* ScTaPb2 (Amm2): r²SCAN theoretical VBM–CBM gap 0.00 eV